Computed values

Mg₂Cd₅S₅Se₂ (space group R3m); PET-OMAD-S (machine-learned potential); shear modulus (Hill average): 36.92 GPa; Young's modulus (Hill average): 94.67 GPa; elastic constant C11: 119.6 GPa; elastic constant C12: 46.15 GPa; elastic constant C13: 50.47 GPa; elastic constant C33: 118.2 GPa
TlBiSTe (space group R3m), with the lattice vectors of KBiSTe; PBEsol; shear modulus (Hill average): 16.73 GPa; Young's modulus (Hill average): 41.43 GPa; elastic constant C11: 62.98 GPa; elastic constant C12: 17.49 GPa; elastic constant C13: 16.77 GPa
Ta2NbB4 (space group Immm); PET-OMat-S (machine-learned potential); shear modulus (Hill average): 209.9 GPa; Young's modulus (Hill average): 503.9 GPa; Poisson's ratio (Hill average): 0.200; longitudinal speed of sound in a polycrystal: 7.050 km/s; transverse speed of sound in a polycrystal: 4.316 km/s; elastic Debye temperature: 648.2 K
CrZn (space group P4/nmm), with the lattice vectors of CrAl; MACE-MPA-0 (machine-learned potential); shear modulus (Hill average): 49.05 GPa; Young's modulus (Hill average): 120.7 GPa; elastic constant C11: 151.2 GPa; elastic constant C12: 58.95 GPa; elastic constant C13: 56.87 GPa; elastic constant C33: 73.02 GPa
Cs₅AuO₂Te (space group P4/mmm); PBEsol; shear modulus (Hill average): 8.29 GPa; Young's modulus (Hill average): 21.93 GPa; elastic constant C11: 35.86 GPa; elastic constant C12: 8.65 GPa; elastic constant C13: 12.91 GPa
Ni₃Cu (space group Pmmn); EAM (force field); shear modulus (Hill average): 71.36 GPa; Young's modulus (Hill average): 184.6 GPa; Poisson's ratio (Hill average): 0.293; longitudinal speed of sound in a polycrystal: 5.256 km/s; transverse speed of sound in a polycrystal: 2.842 km/s; elastic Debye temperature: 421.3 K
TiFe₂B₄ (space group Immm); MACE-MPA-0 (machine-learned potential); shear modulus (Hill average): 191.1 GPa; Young's modulus (Hill average): 460.6 GPa; Poisson's ratio (Hill average): 0.205; longitudinal speed of sound in a polycrystal: 9.325 km/s; transverse speed of sound in a polycrystal: 5.681 km/s; elastic Debye temperature: 929.3 K
ordered GaAs₀.₇₅Sb₀.₂₅ (space group P4̄3m); r2SCAN; shear modulus (Hill average): 43.27 GPa; Young's modulus (Hill average): 106.7 GPa; elastic constant C11: 107.4 GPa; elastic constant C12: 46.16 GPa; elastic constant C44: 54.54 GPa
Ni₃Ag₂Cu₂ (space group C2/m), with the lattice vectors of Pd₃Ag₂Cu₂; EAM (force field); shear modulus (Hill average): 15.56 GPa; Young's modulus (Hill average): 44.03 GPa; Poisson's ratio (Hill average): 0.415; longitudinal speed of sound in a polycrystal: 3.574 km/s; transverse speed of sound in a polycrystal: 1.361 km/s; elastic Debye temperature: 187.8 K
Ag3TaSeTe3 (space group R3m); PET-OMat-S (machine-learned potential); shear modulus (Hill average): 15.50 GPa; Young's modulus (Hill average): 41.53 GPa; elastic constant C11: 54.57 GPa; elastic constant C12: 23.68 GPa; elastic constant C13: 33.86 GPa; elastic constant C33: 134.6 GPa
ordered Co₂Si₀.₅Ge₀.₅ (space group Pmc2₁); r2SCAN (remark: doubtful); shear modulus (Hill average): 101.4 GPa; Young's modulus (Hill average): 263.2 GPa; Poisson's ratio (Hill average): 0.297; longitudinal speed of sound in a polycrystal: 6.415 km/s; transverse speed of sound in a polycrystal: 3.445 km/s; elastic Debye temperature: 516.6 K
NaBaZnSb (space group F4̄3m), with the lattice vectors of NaBaHgSb; PET-OMat-S+D3(BJ) (machine-learned potential); shear modulus (Hill average): 10.64 GPa; Young's modulus (Hill average): 27.79 GPa; elastic constant C11: 40.20 GPa; elastic constant C12: 15.61 GPa; elastic constant C44: 9.66 GPa; Poisson's ratio (Hill average): 0.305